First-principles data

crystal, symmetry, case, theory, remark, result
monoclinic Ag₁₀AlCd, "C2/m, monoclinic", "-2.25% equibiaxial strain in (010), other strain components zero", DFT (PBEsol), -, electronic density of states near the Fermi level (within about 0.4 eV) 0.270 states/eV per atom; energy relative to the unstrained structure 14.85 meV/atom; ⟨σ_∥⟩ (tension positive) -6.704 GPa
tetragonal CaCoAgSi₂, "I4̄m2, tetragonal", -, PBEsol+DMFT, -, largest screened d-shell local moment in the paramagnetic phase 0.601 μB; maximum instantaneous local moment of a d shell 1.485 μB; mass enhancement m*/m 1.724
orthorhombic Co₇Ge, "Pmm2, orthorhombic", -, MACE-MPA-0 (machine-learned potential), -, cell volume per atom 11.2 Å³/atom
Mg3Cd3S4Se2, P3m1, on the lattice of Mg3Zn3S4Se2, HSE06 hybrid DFT, -, CBM effective mass 0.22 mₑ
1T-NbSe2, P-3m1, -, r²SCAN+rVV10, -, electronic density of states near the Fermi level (within about 0.2 eV) 0.589 states/eV per atom; mean Fermi velocity ⟨v_F⟩ 4.659 10⁵ m/s
monoclinic Ba₄AlInSn₂Sb₂, "Pm, monoclinic", lattice parameters set to Ba₄AlInSn₂As₂ values, DFT (PBEsol), -, mean NN distance 3.056 angstrom; average distance from the Sb site to the atoms in its nearest-neighbour shell 2.822 angstrom
tetragonal ZrTiPd₂Cu₂Al₂, "P4̄m2, tetragonal", "ε_[001] = +1.5%, uniaxial", HSE06 hybrid DFT, -, electronic density of states near the Fermi level (within about 0.2 eV) 0.292 states/eV per atom
monoclinic C₆H₂F₄O₂, "P2₁/c, monoclinic", -, r²SCAN+D3(BJ), doubtful, m_h* (harmonic average over directions) 7.712 mₑ
monoclinic CaBiSe₂Br, "C2/m, monoclinic", +0.75% (001) biaxial strain, HSE06 hybrid DFT, -, calculated direct band gap 2.503 eV
triclinic Hg₂SnGeSb₃P, "P1, triclinic", at 2 GPa, r2SCAN meta-GGA, -, cell volume per atom 29.5 Å³/atom
D019 MoCo3, P63/mmc, -, DFT (PBEsol), -, net magnetic moment μ 0.19 μB per atom
triclinic Sr₃Au₂Sn₃Pb, "P1̄, triclinic", "ordering with P1 symmetry, 0% of pairs unlike", r2SCAN meta-GGA, "doubtful: the cells may differ in a second way, such as a distortion that only some of them made, so their differences needn't come from the stated change", electronic density of states near the Fermi level (within about 0.4 eV) 0.383 states/eV per atom; configurational energy relative to the ordered Cm structure containing 33% unlike pairs 4.551 meV/atom
hexagonal Hf₂TlC, "P6₃/mmc, hexagonal", "ε_[0001] = -3%, uniaxial", r2SCAN meta-GGA, -, mean transverse strain ε_trans 0.618 %
monoclinic MnCoNi₂, "C2/m, monoclinic", -, DFT-LDA, -, electronic density of states near the Fermi level (within about 0.2 eV) 1.554 states/eV per atom; mean Fermi velocity ⟨v_F⟩ 2.170 10⁵ m/s; spin polarization near the Fermi level -19.84 %; maximum spin magnetic moment on a single atom 0.567 μB
Au2Co2TeO6, C2/m, on the lattice of Ag2Co2TeO6, DFT (PBEsol), -, net magnetic moment μ 0.53 μB per atom
tetragonal TiMoCo₆, "I4/mmm, tetragonal", -, r2SCAN meta-GGA, -, electronic density of states near the Fermi level (within about 0.4 eV) 0.879 states/eV per atom
orthorhombic Nb₃SnC, "Cmcm, orthorhombic", +1% (100) biaxial strain, r2SCAN meta-GGA, -, cell length a 3.266 angstrom; unit cell dimension b 11.55 angstrom; cell length c 8.709 angstrom; density 8.274 g/cc; mean NN distance 2.335 angstrom; shortest Nb nearest-neighbour distance 2.188 angstrom
orthorhombic VNiSi₃, "Cmmm, orthorhombic", -, HSE06 hybrid DFT, -, cell volume per atom 14.2 Å³/atom
CdGeN2, I-42d, -, MACE-MPA-0 (machine-learned potential), -, cell volume per atom 13.5 Å³/atom
tetragonal Fe₃AlSiGe, "P4/mmm, tetragonal", -, r2SCAN meta-GGA, -, formation energy from the elements -0.08 eV per atom
orthorhombic Co₇Ni₅, "Pmm2, orthorhombic", -, rev-vdW-DF2, -, electronic density of states near the Fermi level (within about 0.4 eV) 1.181 states/eV per atom; spin polarization near the Fermi level -60.44 %; maximum spin magnetic moment on a single atom 1.627 μB
tetragonal hafnium germanate (HfGeO₄), "I4̄m2, tetragonal", -, r2SCAN meta-GGA, doubtful: two programs disagree under PBEsol, formation energy from the elements -2.68 eV per atom
ZnSnSb2, I-42d, -, MACE-MPA-0 (machine-learned potential), -, formation energy from the elements -0.06 eV per atom
trigonal MoSn₂S₂Se₄, "P3m1, trigonal", at 6 GPa, r²SCAN+rVV10, -, cell length a 3.568 angstrom; cell length c 16.91 angstrom; density 6.353 g/cc; mean NN distance 2.567 angstrom; shortest Sn nearest-neighbour distance 2.539 angstrom; largest Sn–ligand distance in the first coordination shell 2.630 angstrom
triclinic Lu₂ScAuO₆, "P1̄, triclinic", -, r2SCAN meta-GGA, doubtful: two programs disagree under PBEsol, median energy of optical excitations 7.797 eV
cubic NbRu₂Zn, "Fm3̄m, cubic", -, HSE06 hybrid DFT, -, electronic density of states near the Fermi level (within about 0.2 eV) 0.582 states/eV per atom; mean Fermi velocity ⟨v_F⟩ 5.155 10⁵ m/s
triclinic C₁₅H₂₆O₃S, "P1, triclinic", at 1.5 GPa, sX-LDA, -, calculated direct band gap 5.563 eV
cubic perovskite SrTaO₃, -, +1.5% (110) biaxial strain, PET-MAD-S 1.6 (machine-learned potential), -, cell volume per atom 13.3 Å³/atom
tetragonal Ti₂Nb₃Ru₅, "P4/mmm, tetragonal", under +1.5% shear between [001] and [110], DFT (PBEsol), -, electronic density of states near the Fermi level (within about 0.2 eV) 0.913 states/eV per atom; energy relative to the unstrained structure 0.845 meV/atom; shear stress σ_s 1.247 GPa
tetragonal V₂Cr₃, "I4/mmm, tetragonal", -, WC, -, electronic density of states near the Fermi level (within about 0.2 eV) 0.653 states/eV per atom
triclinic Li₂Ba₇Sn₂P₁₂O₄₀, "P1̄, triclinic", -, GW (G0W0@r²SCAN), -, calculated direct band gap 6.697 eV
hexagonal vanadium monoselenide (VSe), "P6₃/mmc, hexagonal", "+2.4% uniaxial deformation along [11̄00], cell otherwise fixed", TM, not the ground state, calculated bandgap 0.00 eV